DFT results

With PBE, we obtain for FeNi3 (#139) a density of states within about 0.4 eV of the Fermi level of 1.006 states/eV per atom, a spin polarisation near the Fermi level of -55.39 % and a largest spin moment on one atom of 2.816 μB. Experiment gives FeNi3 (Cu3Au type (L1_2), Pm-3m) an ordered moment of 2.97 μB (for Fe, 298 K, neutron diffraction and magnetization). With PBE, we obtain for Al substituting for Si in TiMoSi (Ima2) (1 in 8) a density of states within about 0.4 eV of the Fermi level of 0.789 states/eV per atom. Calculations on a neutral Cu vacancy in CoCuSi4 (R-3m) (24-atom cell) with r2SCAN+rVV10 yield a density of states within about 0.4 eV of the Fermi level of 0.264 states/eV per atom. With PBEsol, we obtain for a neutral C vacancy (site 1 of 3) in Ti8C5 (R-3m) (26-atom cell) a density of states within about 0.4 eV of the Fermi level of 0.617 states/eV per atom. Calculations on W3Nb5C8 (#139) with LAK yield a density of states within about 0.4 eV of the Fermi level of 0.382 states/eV per atom. Calculations on Bi substituting for Se (next to 3 Nb) in NbWSe4 (P-6m2) (6.25% Bi) with r2SCAN+D3(BJ) yield a density of states within about 0.4 eV of the Fermi level of 0.318 states/eV per atom. Calculations on NiPtCo2Si4 (#6) with LDA yield a density of states within about 0.4 eV of the Fermi level of 0.273 states/eV per atom. With PBEsol, we obtain for ZrSi2 (Fddd) a density of states within about 0.4 eV of the Fermi level of 0.353 states/eV per atom. With PBE, we obtain for Mn6NdGe6 (#191) a density of states within about 0.4 eV of the Fermi level of 0.893 states/eV per atom, a spin polarisation near the Fermi level of 37.55 % and a largest spin moment on one atom of 2.785 μB. With PBEsol, we obtain for Cd3AgZn4 (Im-3m) a density of states within about 0.4 eV of the Fermi level of 0.283 states/eV per atom and an energy of mixing from AgZn and CdZn in the Pm-3m structure of 6.431 meV/atom. Calculations on F incorporated on the O sublattice in rutile-type RuO2 (substitution level 1/16) with RPBE (remark: doubtful: the average over energy may be far from the value at the Fermi level itself, and can even change the other way) yield a density of states within about 0.4 eV of the Fermi level of 0.631 states/eV per atom. With PBE, we obtain for GaIn3Se2S4 (#1) (remark: doubtful) a density of states within about 0.4 eV of the Fermi level of 0.025 states/eV per atom. With revPBE, we obtain for TaB2 (Cmmm) a density of states within about 0.4 eV of the Fermi level of 0.334 states/eV per atom. Calculations on ZrTiSe4 (P2/m) with PBE+D3(BJ) yield a density of states within about 0.4 eV of the Fermi level of 0.258 states/eV per atom. Calculations on Ni8As6BiSb (Fmm2) with PBE yield a density of states within about 0.4 eV of the Fermi level of 0.608 states/eV per atom and an energy of mixing from Ni4As3Bi and Ni4As3Sb in the Pmm2 structure of -2.412 meV/atom. With r2SCAN+SOC, we obtain for Hf incorporated on the Zr sublattice in D019 Ni3Zr (25% Hf-doped) a density of states within about 0.4 eV of the Fermi level of 0.331 states/eV per atom.